Calculated properties

HSE06 on r2SCAN geometries gives an In atom (neighbours O at 2.04, 2.07, 2.14, 2.18 and 2.38 Å; nearest metal Ga at 2.91 Å; 3.25 Å from the defect) at an O vacancy (charge +2; the missing O was bonded to 1 In and 2 Ga; nearest metals Ga at 2.1 Å, Ga at 2.4 Å, Ga at 2.8 Å, In at 3.2 Å and Ga at 3.4 Å) in amorphous indium gallium oxide with an atomic In:Ga ratio of 1:2 (remark: such values missed their lab check, which had only other elements; a learned potential made the glass; includes a lasting rearrangement of the glass) a quadrupole coupling constant C_Q of ¹¹⁵In of 450 MHz and an asymmetry η$_{Q}$ of the quadrupole coupling tensor of 0.63.
HSE06 on r2SCAN geometries predicts that an In atom (bonded to 6 O at 2.08 to 2.33 Å) in amorphous indium zinc oxide with an atomic In:Zn ratio of 1:2 (pristine structure from quench run 7) (remark: such values missed their lab check, which had only other elements; a learned potential made the glass) has a quadrupole coupling constant C_Q of ¹¹⁵In of 287 MHz.
HSE06 on r2SCAN geometries predicts that an In atom (bonded to 5 O; 2.75 Å from the defect) at two interstitial H from a split H2 (charge 0; as one H on metal and a hydroxyl; the metals nearest to either H are Zn at 1.6 Å, In at 2.7 Å, In at 2.8 Å, Zn at 2.8 Å and In at 3.1 Å) in a-InGaZnO (In:Ga:Zn = 2:1:2) (remark: such values missed their lab check, which had only other elements; a learned potential made the glass) has a quadrupole coupling constant C_Q of ¹¹⁵In of 87 MHz.
LAK on r2SCAN geometries predicts that an In atom (neighbours O at 2.09, 2.13, 2.18, 2.18 and 2.18 Å; H at 1.87 Å; nearest metal In at 3.13 Å; 1.87 Å from the defect) at an O vacancy with one H 3.7 Å away (charge -1; as H on metal; the missing O was bonded to 3 In; the metals nearest to the vacant site are In at 1.9 Å, In at 2.0 Å, In at 2.4 Å, In at 2.7 Å and Zn at 4.0 Å) in amorphous indium zinc oxide with an atomic In:Zn ratio of 5:1 (remark: such values missed their lab check, which had only other elements; a learned potential made the glass; the structure isn't a minimum in HSE06; it may ionize in a larger cell; metals trap two of the electrons, and in HSE06 such forms are almost never as stable as charge +1) has a quadrupole coupling constant C_Q of ¹¹⁵In of 152 MHz and an asymmetry η$_{Q}$ of the quadrupole coupling tensor of 0.77.
DFT-r2SCAN gives an In atom (bonded to 5 O; 2.79 Å from the defect) at an O vacancy holding two H (charge +2; as one H on metal and a hydroxyl; the missing O was bonded to 3 In; nearest metals In at 2.1 Å, In at 2.1 Å, In at 2.2 Å, In at 3.0 Å and In at 3.5 Å) in a-InGaZnO (In:Ga:Zn = 4:1:1) (remark: such values missed their lab check, which had only other elements; a learned potential made the glass; the structure isn't a minimum in HSE06) a quadrupole coupling constant C_Q of ¹¹⁵In of 115 MHz and an asymmetry η$_{Q}$ of the quadrupole coupling tensor of 0.84.
LAK on r2SCAN geometries predicts that an In atom (bonded to 5 O; 2.94 Å from the defect) at an O vacancy holding two H (charge +2; as one H on metal and a hydroxyl; the missing O was bonded to 3 In and 1 Ga; nearest metals Ga at 2.0 Å, In at 2.1 Å, In at 2.2 Å, In at 2.4 Å and In at 3.6 Å) in amorphous In-Ga oxide (In:Ga = 3:1) (remark: such values missed their lab check, which had only other elements; a learned potential made the glass) has a quadrupole coupling constant C_Q of ¹¹⁵In of 229 MHz.
DFT-r2SCAN predicts that an In atom (bonded to 6 O at 2.11 to 2.36 Å) in amorphous indium gallium oxide with an atomic In:Ga ratio of 2:1 (pristine structure from quench run 4) (remark: such values missed their lab check, which had only other elements; a learned potential made the glass) has a quadrupole coupling constant C_Q of ¹¹⁵In of -104 MHz and an asymmetry η$_{Q}$ of the quadrupole coupling tensor of 0.20.
HSE06 on r2SCAN geometries predicts that an In atom (bonded to 5 O; 3.72 Å from the defect) at an O vacancy with one H 2.3 Å away (charge -1; as H on metal; the missing O was bonded to 1 In and 2 Ga; the metals nearest to the vacant site are Ga at 1.5 Å, Zn at 1.6 Å, Zn at 2.3 Å, Ga at 2.5 Å and Ga at 3.0 Å) in amorphous InGaZnO4 (remark: such values missed their lab check, which had only other elements; a learned potential made the glass; metals trap two of the electrons, and in HSE06 such forms are almost never as stable as charge +1) has a quadrupole coupling constant C_Q of ¹¹⁵In of 293 MHz.
LAK on r2SCAN geometries predicts that an In atom (bonded to 6 O; 3.78 Å from the defect) at an O vacancy (charge 0; the missing O was bonded to 1 In and 2 Zn; nearest metals In at 1.2 Å, Zn at 1.8 Å, Zn at 1.8 Å, In at 3.4 Å and Zn at 3.5 Å) in amorphous indium zinc oxide with an atomic In:Zn ratio of 1:1 (remark: such values missed their lab check, which had only other elements; a learned potential made the glass) has a quadrupole coupling constant C_Q of ¹¹⁵In of 143 MHz.
HSE06 on r2SCAN geometries gives an In atom (bonded to 6 O; 3.24 Å from the defect) at interstitial H (charge -1; as H on metal; nearest metals Zn at 1.7 Å, In at 1.9 Å, In at 2.8 Å, Zn at 2.8 Å and Zn at 2.9 Å) in amorphous indium zinc oxide with an atomic In:Zn ratio of 1:5 (remark: such values missed their lab check, which had only other elements; a learned potential made the glass; usually not the lowest form at this charge) a quadrupole coupling constant C_Q of ¹¹⁵In of 222 MHz.
DFT-r2SCAN gives an In atom (bonded to 4 O; to 5 O without the defect; 2.91 Å from the defect) at an O vacancy holding one H (charge +1; as H on metal; the missing O was bonded to 1 In, 1 Ga and 1 Zn; nearest metals Zn at 2.0 Å, Ga at 2.0 Å, In at 2.9 Å, Ga at 3.1 Å and Ga at 3.2 Å) in a-InGaZnO (In:Ga:Zn = 1:2:1) (remark: such values missed their lab check, which had only other elements; a learned potential made the glass; the sign means little, as η is near 1) a quadrupole coupling constant C_Q of ¹¹⁵In of -184 MHz and an asymmetry η$_{Q}$ of the quadrupole coupling tensor of 0.99.
DFT-r2SCAN gives an In atom (neighbours O at 2.09, 2.14, 2.19, 2.26, 2.34 and 2.52 Å; nearest metal In at 3.13 Å; 2.22 Å from the defect) at an O vacancy (charge +2; the missing O was bonded to 4 In; nearest metals In at 2.1 Å, In at 2.2 Å, In at 2.2 Å, In at 2.2 Å and Ga at 3.4 Å) in amorphous In-Ga oxide (In:Ga = 1:1) (remark: such values missed their lab check, which had only other elements; a learned potential made the glass) a quadrupole coupling constant C_Q of ¹¹⁵In of 231 MHz and an asymmetry η$_{Q}$ of the quadrupole coupling tensor of 0.72.
HSE06 on r2SCAN geometries predicts that an In atom (bonded to 5 O; 3.84 Å from the defect) at an O vacancy holding one H (charge +1; as H on metal; the missing O was bonded to 1 In, 2 Ga and 1 Zn; nearest metals Ga at 1.8 Å, In at 2.0 Å, Ga at 2.6 Å, Zn at 3.1 Å and Ga at 3.2 Å) in a-InGaZnO (In:Ga:Zn = 3:2:1) (remark: such values missed their lab check, which had only other elements; a learned potential made the glass) has a quadrupole coupling constant C_Q of ¹¹⁵In of -240 MHz.
HSE06 on r2SCAN geometries predicts that an In atom (bonded to 6 O; 3.96 Å from the defect) at interstitial H (charge +1; as a hydroxyl; nearest metals Ga at 2.4 Å, In at 2.7 Å, Ga at 3.0 Å, Zn at 3.1 Å and Ga at 3.4 Å) in a-InGaZnO (In:Ga:Zn = 1:4:1) (remark: such values missed their lab check, which had only other elements; a learned potential made the glass; the sign means little, as η is near 1) has a quadrupole coupling constant C_Q of ¹¹⁵In of 143 MHz.
DFT-r2SCAN gives an In atom (bonded to 6 O at 2.09 to 2.32 Å) in a-InGaZnO (In:Ga:Zn = 5:1:6) (pristine structure from quench run 6) (remark: such values missed their lab check, which had only other elements; a learned potential made the glass) a quadrupole coupling constant C_Q of ¹¹⁵In of -153 MHz and an asymmetry η$_{Q}$ of the quadrupole coupling tensor of 0.73.
DFT-r2SCAN predicts that an In atom (bonded to 5 O; to 4 O without the defect; 2.80 Å from the defect) at interstitial H (charge -1; as a hydroxyl; nearest metals In at 2.5 Å, In at 2.6 Å, In at 2.8 Å, In at 2.9 Å and In at 3.3 Å) in amorphous In$_{2}$O$_{3}$ (remark: such values missed their lab check, which had only other elements; a learned potential made the glass; it may ionize in a larger cell; metals trap two of the electrons, and in HSE06 such forms are almost never as stable as charge +1) has a quadrupole coupling constant C_Q of ¹¹⁵In of -186 MHz and an asymmetry η$_{Q}$ of the quadrupole coupling tensor of 0.18.
HSE06 on r2SCAN geometries predicts that an In atom (bonded to 5 O; 3.49 Å from the defect) at interstitial H (charge -1; as H on metal; nearest metals Ga at 1.5 Å, Ga at 3.0 Å, Ga at 3.0 Å, Ga at 3.2 Å and Ga at 3.3 Å) in amorphous indium gallium oxide with an atomic In:Ga ratio of 1:5 (remark: such values missed their lab check, which had only other elements; a learned potential made the glass; usually not the lowest form at this charge; the sign means little, as η is near 1) has a quadrupole coupling constant C_Q of ¹¹⁵In of 227 MHz.
HSE06 on r2SCAN geometries gives an In atom (bonded to 5 O at 2.09 to 2.21 Å) in a-InGaZnO (In:Ga:Zn = 10:1:1) (pristine structure from quench run 7) (remark: such values missed their lab check, which had only other elements; a learned potential made the glass; the sign means little, as η is near 1) a quadrupole coupling constant C_Q of ¹¹⁵In of 84 MHz.
HSE06 on r2SCAN geometries predicts that an In atom (bonded to 6 O at 2.11 to 2.30 Å) in a-InGaZnO (In:Ga:Zn = 3:1:1) (pristine structure from quench run 7) (remark: such values missed their lab check, which had only other elements; a learned potential made the glass) has a quadrupole coupling constant C_Q of ¹¹⁵In of 192 MHz.
DFT-r2SCAN predicts that an In atom (bonded to 6 O; 3.72 Å from the defect) at an O vacancy holding one H (charge -1; as H on metal; the missing O was bonded to 1 In and 3 Zn; nearest metals Zn at 1.7 Å, In at 1.8 Å, Zn at 2.2 Å, Zn at 2.5 Å and Zn at 3.5 Å) in a-InGaZnO (In:Ga:Zn = 1:1:2) (remark: such values missed their lab check, which had only other elements; a learned potential made the glass; it may ionize in a larger cell; metals trap two of the electrons, and in HSE06 such forms are almost never as stable as charge +1) has a quadrupole coupling constant C_Q of ¹¹⁵In of -328 MHz and an asymmetry η$_{Q}$ of the quadrupole coupling tensor of 0.84.
DFT-r2SCAN predicts that an In atom (bonded to 5 O; to 6 O without the defect; 2.78 Å from the defect) at an O vacancy holding two H (charge 0; as two H on metals; the missing O was bonded to 2 In and 2 Zn; nearest metals In at 2.0 Å, Zn at 2.1 Å, Zn at 2.2 Å, In at 2.9 Å and Ga at 3.1 Å) in a-InGaZnO (In:Ga:Zn = 1:1:4) (remark: such values missed their lab check, which had only other elements; a learned potential made the glass) has a quadrupole coupling constant C_Q of ¹¹⁵In of 277 MHz and an asymmetry η$_{Q}$ of the quadrupole coupling tensor of 0.57.
LAK on r2SCAN geometries gives an In atom (bonded to 5 O; to 6 O without the defect; 2.92 Å from the defect) at an O vacancy (charge +2; the missing O was bonded to 1 In and 2 Ga; nearest metals Ga at 1.9 Å, In at 2.0 Å, Ga at 2.2 Å, In at 2.9 Å and Ga at 3.6 Å) in amorphous In-Ga-Zn oxide (In:Ga:Zn = 2:3:1) (remark: such values missed their lab check, which had only other elements; a learned potential made the glass; includes a lasting rearrangement of the glass) a quadrupole coupling constant C_Q of ¹¹⁵In of -89 MHz.
HSE06 on r2SCAN geometries predicts that an In atom (bonded to 6 O at 2.15 to 2.25 Å) in amorphous indium zinc oxide with an atomic In:Zn ratio of 2:1 (pristine structure from quench run 7) (remark: such values missed their lab check, which had only other elements; a learned potential made the glass) has a quadrupole coupling constant C_Q of ¹¹⁵In of -102 MHz.
DFT-r2SCAN gives an In atom (bonded to 5 O at 2.03 to 2.24 Å) in amorphous In-Ga-Zn oxide (In:Ga:Zn = 5:1:3) (defect-free, quenched sample 6) (remark: such values missed their lab check, which had only other elements; a learned potential made the glass) a quadrupole coupling constant C_Q of ¹¹⁵In of -320 MHz and an asymmetry η$_{Q}$ of the quadrupole coupling tensor of 0.67.
DFT-r2SCAN predicts that an In atom (bonded to 6 O; 3.80 Å from the defect) at an O vacancy (charge +2; the missing O was bonded to 1 In, 2 Ga and 1 Zn; nearest metals In at 2.0 Å, Ga at 2.3 Å, Zn at 2.4 Å, Ga at 2.4 Å and In at 2.7 Å) in a-InGaZnO (In:Ga:Zn = 1:3:2) (remark: such values missed their lab check, which had only other elements; a learned potential made the glass; includes a lasting rearrangement of the glass) has a quadrupole coupling constant C_Q of ¹¹⁵In of 162 MHz and an asymmetry η$_{Q}$ of the quadrupole coupling tensor of 0.46.
HSE06 on r2SCAN geometries predicts that an In atom (bonded to 6 O; to 5 O without the defect; 3.15 Å from the defect) at interstitial H (charge -1; as H on metal; nearest metals Ga at 1.6 Å, Zn at 1.9 Å, Zn at 3.1 Å, In at 3.2 Å and In at 3.3 Å) in a-InGaZnO (In:Ga:Zn = 2:1:3) (remark: such values missed their lab check, which had only other elements; a learned potential made the glass; usually not the lowest form at this charge; includes a lasting rearrangement of the glass) has a quadrupole coupling constant C_Q of ¹¹⁵In of -439 MHz.